| formula | space group | case | method | remark | result |
|---|---|---|---|---|---|
| amorphous indium gallium zinc oxide with an atomic ratio of In:Ga:Zn = 1:1:4 | - | Ga atom (bonded to 4 O; 3.16 Å from the defect) at an O vacancy holding one H (charge +1; as H on metal; the missing O was bonded to 1 In, 1 Ga and 2 Zn; nearest metals Ga at 1.8 Å, Zn at 2.0 Å, In at 2.5 Å, Zn at 2.6 Å and Ga at 3.2 Å) | LAK on r2SCAN geometries | such values missed their lab check; a learned potential made the glass | NQCC C_Q for Ga-71 -9.0 MHz |
| CaTiO3 (perovskite, 8 f.u.) with 1 Zn-for-Ti and 2 Nb-for-Ti substitutions | - | lowest arrangement found, stress-free, space group P1, pseudocubic axes a ≤ b ≤ c | DFT-LDA | the same calculation in PBEsol on the r2SCAN+rVV10 structure missed its lab check | optical relative permittivity parallel to a 5.85; high-frequency dielectric constant along b 5.87; high-frequency dielectric constant along c 5.77 |
| clean Rh(111) slab | - | etch step CF4(g) → CF3 (on 1 Rh) + F (on 3 Rh) (CF4 breaking its C-F bond), 0.99 nm² cell | transition-state theory on r2SCAN+rVV10 | not checked against measurements; r2SCAN+rVV10's magnetism here may be an artefact | log10 of the rate per empty site in s⁻¹ for gas-phase reactant at 1 Torr crossing the barrier at 25 °C -25.5; log10 of the rate per empty site in s⁻¹ for gas-phase reactant at 1 Torr crossing the barrier at 250 °C -12.6; log10 of the rate per empty site in s⁻¹ for gas-phase reactant at 1 Torr crossing the barrier at 600 °C -5.5; log10(k/s⁻¹) from the adsorbed state at 25 °C -19.7; log10(k/s⁻¹) from the adsorbed state at 250 °C -5.3; log10(k/s⁻¹) from the adsorbed state at 600 °C 2.4 |
| ferroelectric orthorhombic HfO2 | - | Si-O pair (Si_Hf–O_i), charge -1, spin 1/2, about C1 symmetry, nucleus: O with 1 Si at 1.76 Å, 1 O at 1.98 Å and 2 Hf at 2.13 to 2.26 Å, part of the defect and with the most spin | HSE06 hybrid DFT | this charge is never the stable one; the electron may be partly the host's own | isotropic part of the ¹⁷O hyperfine tensor -72.5 MHz; axial component of the ¹⁷O hyperfine tensor, (A∥ − A_iso)/2 -82.3 MHz; spin density integrated over the atom's Voronoi cell 0.482 electrons; l = 0 projected spin population in the atom's PAW sphere 0.012 electrons; PAW-sphere p spin population of the atom 0.422 electrons |
| bond-breaking step CH3OH* → CH3O* + H* on chlorine-precovered ruthenium (0001), 5.9 Cl nm⁻² | - | 1.02 nm² cell | harmonic transition-state theory on r2SCAN+rVV10//rev-vdW-DF2 | the same calculation in rev-vdW-DF2 missed its lab check on clean surfaces' barriers | log10 of the forward rate coefficient in s⁻¹ at 200 °C 3.9; log10 of the forward rate coefficient in s⁻¹ at 300 °C 5.6; log10 of the forward rate coefficient in s⁻¹ at 400 °C 6.8; common logarithm of the rate constant of the back reaction in s⁻¹ per site, at 300 °C and unit coverages 5.1 |
| transition state for the gas-phase silylation reaction SnCl4 + Si2Cl6 → Sn(SiCl3)Cl3 + SiCl4 | - | singlet path | ωB97X-D3(BJ) | - | bond-breaking Sn···Cl distance 2.65 Å; Sn-Cl Mayer bond order (breaking bond) 0.44; Si–Si distance of the bond being broken 2.72 Å; Mayer bond-order index for the dissociating Si-Si bond 0.45; Sn···Si separation in the nascent bond 2.94 Å; Mayer bond order of the forming Sn-Si bond 0.41 |
| wurtzite AlN | P63mc | Au on Al's site, charge +1, spin 3/2, about C3v symmetry, nucleus: Al with 4 N at 1.87 to 1.89 Å, 3.17 Å from the atom with the most spin, mean of 6 alike | r2SCAN on HSE06 geometries | the isotropic part lacks core polarization | isotropic ²⁷Al HFCC -3.24 MHz; ²⁷Al anisotropic hyperfine constant b (A∥ = a + 2b) 0.46 MHz |
| H interstitial in amorphous In-Ga-Zn-O (In:Ga:Zn = 4:1:1) | - | 174-atom sample no. 1 | HSE06 + transition-state theory with r2SCAN prefactors | a learned potential made the glass; the activation energy is too high, to judge by measurements | log₁₀ D_q (cm² s⁻¹), q = +1, at 100 °C -21.7; log₁₀ D_q (cm² s⁻¹), q = +1, at 200 °C -17.3; log₁₀ D_q (cm² s⁻¹), q = +1, at 300 °C -14.4; log₁₀ D_q (cm² s⁻¹), q = +1, at 400 °C -12.4 |
| hexagonal La2O3 | P-3m1 | Zr on La's site next to interstitial H, charge 0, C1 but nearly Cs symmetry | HSE06 at r2SCAN's lattice | the structure may be metastable in r2SCAN | H–La separation averaged over 2 neighbours of the defect's hydrogen atom (70-site supercell, single-k-point sampling) 2.485 Å |
| (111) CaF2 surface | - | ligand transfer F* + TiCl4 → Cl* + TiFCl3, which hands Cl to a top Ca atom (originally bonded to 7 F), 1.52 nm² cell | ωB97M-V//r2SCAN+rVV10 | r2SCAN+rVV10 missed its lab check on barriers; a higher saddle may lie on the way | barrier height measured from the adsorbed state 0.63 eV; energy of the TS referenced to the separated reactants -0.45 eV; activation energy of the reverse reaction, measured from the adsorbed products 1.05 eV |
| α-cristobalite SiO2(101) surface with 4.9 F atoms per nm² | - | one impact of a neutral 50 eV Ar atom, incident along the normal, aimed at a point 0.1 Å from the highest Si atom, on a line that passes 0.72 Å from F 1.3 Å above the top and 0.10 Å from Si 0.1 Å below the top, slab at 0 K, depths below the host's highest atom, negative above it | r2SCAN molecular dynamics | one trajectory, not a mean | increase in potential energy at t = 26.2 fs 11.40 eV; increase in potential energy at t = 37.8 fs 18.50 eV; increase in potential energy at t = 65.9 fs 26.06 eV; increase in potential energy at t = 94.2 fs 24.85 eV; increase in potential energy at t = 140.2 fs 24.57 eV; increase in potential energy at t = 168.9 fs 21.70 eV |
| bare Co(0001) slab | - | Br atom (bonded to 3 Co of the surface; one of 2 alike) of reacted Br2 (split into 2 × Br (on Co)), coverage 1.19 per nm² | r2SCAN ΔSCF on r2SCAN+rVV10 geometries | other products may be lower | BE(Br 3d5/2) relative to the Fermi edge with single-line experimental calibration 69.03 eV |
| amorphous indium gallium zinc oxide with an atomic ratio of In:Ga:Zn = 3:1:1 | - | O atom (bonded to 3 In and 1 Ga; to 2 In and 1 Ga without the defect; 1.89 Å from the defect) at an O vacancy holding one H (charge -1; as H on metal; the missing O was bonded to 2 In and 1 Ga; nearest metals In at 2.0 Å, Ga at 2.2 Å, In at 2.3 Å, In at 3.4 Å and Ga at 3.6 Å) | r2SCAN meta-GGA | such values missed their lab check; a learned potential made the glass; metals trap two of the electrons, and in HSE06 such forms are almost never as stable as charge +1 | nuclear quadrupole coupling constant C_Q of ¹⁷O -3.21 MHz; η_Q 0.83 |
| the reaction CH3OH* → CH3O* + H* on Mo(321) precovered with 3.0 (CH3)3CN per nm² | - | 1.67 nm² cell | rev-vdW-DF2 | not checked against measurements; the layer has a lower arrangement that the search missed; the search may have missed a lower arrangement of the layer | energy of reaction with all species adsorbed separately -1.79 eV |
| indium zinc oxide (amorphous, 1 In per 3 Zn) | - | O atom (bonded to 3 In and 1 Zn; to 3 In without the defect; 3.08 Å from the defect) at an O vacancy holding two H (charge +2; as one H on metal and a hydroxyl; the missing O was bonded to 3 In and 1 Zn; nearest metals Zn at 1.7 Å, In at 2.0 Å, In at 2.6 Å, In at 3.0 Å and In at 3.6 Å) | LAK on r2SCAN geometries | such values missed their lab check; a learned potential made the glass | nuclear quadrupole coupling constant C_Q of ¹⁷O 3.18 MHz |
| Zn2SiO4 (amorphous) | - | reaction Zn-O + HF → Zn-F + H-O of one molecule with one Zn-O bond, at one 2.05 Å bond picked as typical, with the attacked Zn bonded to 4 O, and the leaving O to 1 Si and 2 Zn at angles of 104° and 116° to the bond | rev-vdW-DF2 on r2SCAN+rVV10 geometries | barely checked against measurements; a learned potential made the glass; other bonds change too; probably about 0.2 eV too low, to judge by coupled cluster on molecules; the search is unsure in glasses with a metal | reaction barrier measured from the free molecule and the empty glass 1.02 eV; transition-state energy above the molecule's lowest state beside the bond 1.13 eV |
| an adlayer of CN on Al-terminated Ni2Al3(10-11) | - | 1.21 nm² cell | rev-vdW-DF2 | the surface itself rearranges | Φ(θ = 9.1 nm⁻²) 6.83 eV; average QTAIM (Bader) charge per adsorbate at 9.1 nm⁻² -1.11 e; Φ(θ = 9.9 nm⁻²) 7.22 eV; average QTAIM (Bader) charge per adsorbate at 9.9 nm⁻² -1.15 e |
| hydroxylated α-Al2O3(0001), with 15.3 bridging OH per nm² | - | surface O atom (bonded to H and 2 Al, and to W of the adsorbate; 0.1 Å above the adsorbate-free surface's top heavy atom) beside the adsorbed product of the step O-H* + O-WCl4* → (O)2WCl3* + HCl (earlier: WCl5 binds at O-H and loses Cl as HCl), coverage 0.73 per nm² | HSE06 ΔSCF on r2SCAN+rVV10 geometries | its lab check passed, but had no case like this; the product may have lower forms | O 1s core-level binding energy (CLBE, from the surface's pre-adsorption vacuum level, aligned to one measured peak) 536.53 eV; O 1s core-level shift with respect to the substrate line 2.38 eV |
| zinc-blende InP | F-43m | In on P's site, charge +2, spin 1, about C3v symmetry, nucleus: P with 4 In at 2.55 to 2.56 Å, 8.15 Å from the atom with the most spin, mean of 3 alike | PBEsol on HSE06 geometries | the ground state is unsure; the isotropic part lacks core polarization; in a test radical the isotropic part was over 25% off the all-electron value | ³¹P Fermi contact hyperfine constant 8.21 MHz; anisotropic part of the ³¹P hyperfine tensor, (A∥ − a_iso)/2 2.31 MHz |
| amorphous indium gallium zinc oxide with an atomic ratio of In:Ga:Zn = 3:2:1 | - | O atom (neighbours Ga at 1.90 Å (which has 4 O), In at 2.28 Å (5 O), In at 2.34 Å (6 O), In at 2.35 Å (5 O); 2.48 Å from the defect) at an O vacancy (charge 0; the missing O was bonded to 4 In; nearest metals In at 1.7 Å, In at 2.1 Å, In at 2.1 Å, In at 2.3 Å and Ga at 3.3 Å) | HSE06 on r2SCAN geometries | such values missed their lab check; a learned potential made the glass | nuclear quadrupole coupling constant C_Q of ¹⁷O -2.03 MHz; η_Q 0.26 |
| 4H-SiC | P6_3mc, #186 | substitutional vanadium on the Si site neighboring a vacancy on the C sublattice, on the hexagonal site of C and the hexagonal site of Si, net spin 1 μB at charge 0 and 0 μB at charge -1 | HSE06 hybrid DFT | the spin is unsure; a lower electronic state was found; the carrier changes its orbital on the way; from an extrapolated curve; such barriers missed their lab check, and real ones can be far lower | ΔE_b for hole capture, q = -1 (classical, from potential energy curves along the configuration coordinate) 0.65 eV |
| Si2N2O | Cmc21 | Al on Si's site next to B on Si's site, in its lowest form at each charge | HSE06 hybrid DFT | the supercell may bias an open shell's anisotropy; its two charges lie on unlike sites or axes; a charge isn't stable at this strain; not checked against measurements | ε(+1/0) − E_VBM at +2% biaxial (001) strain -0.016 eV |
| adsorbate-free rutile TiO2(110) | - | reaction AlMe3 → AlMe2* + Me* (dissociative adsorption), 1.15 nm² cell | rev-vdW-DF2//r2SCAN+rVV10 | r2SCAN+rVV10 missed its lab check on barriers; a barrierless path may exist; sensitive to the slab's thickness | ΔE‡ (from the adsorbed state) 0.14 eV; apparent barrier referenced to separated reactants -1.12 eV |
| Ga dangling bond back-bonded to three N atoms near the interface of SiO2 on the polar faces of Al0.25Ga0.75N | - | 0.6 Å into the Al0.25Ga0.75N from interface 1, the metal face, (0001), of Al0.25Ga0.75N against SiO2, total charge 0, reaction: among the atoms of Ga• + H2S, a step that breaks Ga-O and S-H and forms Al-S, Ga-O and O-H | HISS | one path at one site in one model; not checked against measurements | energy of the initial state with respect to the neutral dangling bond plus free H2S -0.41 eV; final-state energy relative to the isolated neutral dangling bond and gas-phase H2S -0.49 eV |
| bare Al(111) | - | reaction GeH4 → GeH3* + H* (dissociative adsorption), 1.10 nm² cell | transition-state theory on r2SCAN+rVV10 | this method missed its lab check on barriers | log10(k/s⁻¹) from the adsorbed state at 300 °C 6.8; log10(k/s⁻¹) from the adsorbed state at 400 °C 7.6 |
| bare Cu(100) | - | ordered monolayer of the carboxylic acid C12H22O2 (R-COOH → RCOO* + ½ H2, R = undec-10-enyl), 5.26 molecules per nm², 2 per cell | rev-vdW-DF2 | this kind of calculation missed its lab check; such tilts were far too large | mean tilt angle θ of the tails relative to the surface normal 32 deg |
| zinc-blende GaAs | F-43m | B on Ga's site next to a vacancy of As, charge 0, spin 1/2, about Cs symmetry, nucleus: B with 3 As at 2.06 to 2.07 Å, part of the defect and with the most spin | HSE06 hybrid DFT | this charge is never the stable one; in a test radical the isotropic part was over 25% off the all-electron value | isotropic ¹¹B hyperfine coupling constant 122 MHz; b(¹¹B) (A∥ = a + 2b) 31.1 MHz |
| the gas-phase dissociation InMe2(SMe)⁺ → InMe2 + SMe⁺ (rearranged) | - | - | ωB97M-V//ωB97X-D3(BJ) | not checked against measurements | D(0 K) 2.96 eV |
| interstitial H near the interfaces of the Si(001)/SiO2/HfO2 stack | - | 2.8 Å into the amorphous SiO2 from interface 3, the second interface of SiO2 with HfO2, bonded to 1 O at charge +1, bonded to 1 Si at charge -1 | TASK | one site in one model; includes a wider rearrangement of the stack; its rebonding leaves an atom further out short of a bond; the same calculation in HSE06 missed its lab check | Fermi energy relative to the Si VBM at which charge states +1 and -1 are equally stable 0.29 eV |
| zircon-type HfSiO4 | - | N-P pair (N_O–P_Si), charge -1, spin 1/2, about C1 symmetry, nucleus: Si with 4 O at 1.61 to 1.63 Å, 3.65 Å from the atom with the most spin | HSE06 hybrid DFT | this charge is never the stable one | spin density integrated over the atom's Voronoi cell 0.008 electrons; PAW-sphere p spin population of the atom 0.003 electrons; d-projected spin magnetization within the atom's PAW sphere 0.002 electrons |
| wurtzite GaN | P6_3mc, #186 | Cd-Li pair (Cd_Ga–Li_i), in its lowest form at each charge | HSE06 hybrid DFT | not checked against measurements | Ω_rel at q = 0 12.5 Å^3; formation energy sensitivity to equibiaxial tensile strain in the (001) plane for the defect with charge 0, ∂E_form/∂ε -226 meV/%; strain derivative of the defect formation energy for uniaxial stress along [100] (tensile strain positive), charge state 0, minimum over defect orientations -80 meV/%; strain derivative of the defect formation energy for uniaxial stress along [100] (tensile strain positive), charge state 0, maximum over defect orientations -70 meV/% |
| vacuum-separated Hf0.5Zr0.5O2 (101) slab containing 6 cation planes and constructed from the tetragonal structure (space group P42/nmc) | - | indexed on a 3.6 × 3.6 × 5.2 Å cell, Hf and Zr in alternate planes, bare, doped with 1 La for Hf and 1 F for O per 45 Å² cell, dopants in the outermost cation layer | r2SCAN+rVV10 | not checked against measurements; the doped film is only metastable | mean Δ bond vector, doped vs undoped, in cation layer 1 from the dopant-side face 0.38 Å; mean Δ bond vector, doped vs undoped, in cation layer 2 from the dopant-side face 0.12 Å; mean Δ bond vector, doped vs undoped, in cation layer 3 from the dopant-side face 0.05 Å; mean Δ bond vector, doped vs undoped, in cation layer 4 from the dopant-side face 0.02 Å; mean Δ bond vector, doped vs undoped, in cation layer 5 from the dopant-side face 0.01 Å; mean Δ bond vector, doped vs undoped, in cation layer 6 from the dopant-side face 0.01 Å |